{"formula": "I41md NbAs(101) on Cmcm Gd3NbO7(111), fit 2", "xc": "r²SCAN+rVV10", "minimum interfacial distance [Å]": 2.06, "interfacial dipole [eV]": -0.0128}
{"formula": "PdSe2/ZrNI heterobilayer", "xc": "r²SCAN+rVV10 with HSE06 band edges", "remark": "this method failed a lab check: barrier for holes", "valence band lineup (ZrNI measured from PdSe2) [eV]": 0.536}
{"formula": "monoclinic AlWO4 (20-1)/cubic Ge (110) junction", "xc": "r²SCAN+rVV10", "W_sep [J m-2]": 1.12, "minimum interfacial distance [Å]": 1.95, "interfacial dipole [eV]": 1.14}
{"formula": "cubic TaIr3 (110)/tetragonal AlGaAs2 (100) [zincblende (110)] junction", "xc": "r²SCAN+rVV10", "remark": "this method failed a lab check: work of separation", "W_sep [J m-2]": 3.61}
{"formula": "Fm-3m Pt(111) on R-3c AlF3(01-12), fit 4", "xc": "r²SCAN+rVV10 with HSE06 band edges", "remark": "this method failed a lab check: a barrier's change between two metals on one substrate", "ΦBn [eV]": 2.60, "ΦBp [eV]": 8.15}
{"formula": "cubic Ca3SnO (110)/cubic GaP (110)", "xc": "r²SCAN+rVV10 with HSE06 band edges", "valence band lineup (Ca3SnO measured from GaP) [eV]": 1.85, "conduction band lineup (Ca3SnO measured from GaP) [eV]": -0.117}
{"formula": "bcc V (110)/monoclinic As2Te3 (001) contact", "xc": "r²SCAN+rVV10 with HSE06 band edges", "remark": "this method failed a lab check: a barrier's change between two metals on one substrate", "ΦBn [eV]": -0.118, "ΦBp [eV]": 0.783}
{"formula": "trigonal SrZn2As2 (0001)/cubic Ge (111)", "xc": "r²SCAN+rVV10 with HSE06 band edges", "valence band lineup (SrZn2As2 measured from Ge) [eV]": -0.347, "conduction band lineup (SrZn2As2 measured from Ge) [eV]": 0.0699}
{"formula": "ScFe2Si2", "sg": "Pbcm", "xc": "DFT (r2SCAN)", "maximum magnetic moment on an individual atom [Bohr magnetons]": 2.20, "saturation magnetic polarisation Js [T]": 0.00, "energy by which FM order is favored over the best competing order [meV per magnetic atom]": -94}
{"formula": "Fm-3m TiC(100) on I-42d CuPN2(101)", "xc": "r²SCAN+rVV10 with HSE06 band edges", "remark": "this method failed a lab check: a barrier's change between two metals on one substrate", "ΦBn [eV]": 2.02, "ΦBp [eV]": 1.27}
{"formula": "Ir (001) coating on CaO (001)", "xc": "r²SCAN+rVV10", "remark": "this method failed a lab check: a work of adhesion's change between two substrates", "W_sep [J m-2]": 1.25, "interfacial work of adhesion (bounded above by 2γ of the metal) [J m-2]": 1.25, "θc [°]": 130}
{"formula": "1L-GaS on a TaC (100) electrode", "xc": "r²SCAN+rVV10", "unrelaxed separation energy per unit area [J m-2]": 0.695, "vertical separation dz at the interface [Å]": 2.82, "WF of the contact [eV]": 3.64, "vacuum level shift on adding the 2D layer [eV]": 0.251}
{"formula": "cubic Ca (100)/tetragonal LaCuOS (001) junction, fit 2", "xc": "r²SCAN+rVV10", "minimum interfacial distance [Å]": 2.86, "interfacial dipole [eV]": -0.780}
{"formula": "BaPbF4(101)", "sg": "P4/mmm, #123", "xc": "DFT (r2SCAN)", "ionization potential (IP) [eV]": 6.5}
{"formula": "trigonal CaMg2As2 (0001)/trigonal CaCd2As2 (0001) junction, fit 2", "xc": "r²SCAN+rVV10", "W_sep [J m-2]": 1.51, "minimum interfacial distance [Å]": 2.75, "interfacial dipole [eV]": -0.771}
{"formula": "face-centered cubic Ag (110)/orthorhombic AgCu2PS4 (010) contact", "xc": "r²SCAN+rVV10 with HSE06 band edges", "remark": "this method failed a lab check: a barrier's change between two metals on one substrate", "ΦBn [eV]": 1.18, "ΦBp [eV]": 1.31}
{"formula": "P-4m2 AlInAs2(100) [zincblende (110)] on Pna21 CdP2(100)", "xc": "r²SCAN+rVV10 with HSE06 band edges", "valence band lineup (AlInAs2 measured from CdP2) [eV]": 0.251, "conduction band lineup (AlInAs2 measured from CdP2) [eV]": -0.468}
{"formula": "P4/nmm InBi(102) on P42/mnm Bi2MgO6(101), fit 2", "xc": "r²SCAN+rVV10 with HSE06 band edges", "remark": "this method failed a lab check: a barrier's change between two metals on one substrate", "ΦBn [eV]": -0.898, "ΦBp [eV]": 1.97}
{"formula": "1L-ZrSe2 on a NbSe2 electrode", "xc": "r²SCAN+rVV10 with HSE06 band edges", "remark": "this method failed a lab check: a barrier's change between two contacts, against spectra", "ΦBn [eV]": 0.751, "ΦBp [eV]": 0.292}
{"formula": "tetragonal AlInP2 (100) [zincblende (110)]/cubic NaCl (100), fit 2", "xc": "r²SCAN+rVV10 with HSE06 band edges", "valence band lineup (AlInP2 measured from NaCl) [eV]": 3.01, "conduction band lineup (AlInP2 measured from NaCl) [eV]": -1.49}
{"formula": "Mg3TeO6", "sg": "R-3", "xc": "G0W0@r²SCAN", "computed Eg (G0W0) [eV]": 6.34}
{"formula": "cubic YMg (111)/orthorhombic YAlO3 (110) junction, fit 3", "xc": "r²SCAN+rVV10", "minimum interfacial distance [Å]": 2.00, "interfacial dipole [eV]": 0.581}
{"formula": "rhombohedral MoB2 (10-14)/rhombohedral Bi2Te3 (0001) junction", "xc": "r²SCAN+rVV10", "minimum interfacial distance [Å]": 2.75, "interfacial dipole [eV]": 0.512}
{"formula": "BN/WS2 heterobilayer", "xc": "HSE06 with r²SCAN's spin-orbit shift", "computed energy gap of WS2 [eV]": 2.04, "computed energy gap of BN [eV]": 5.65}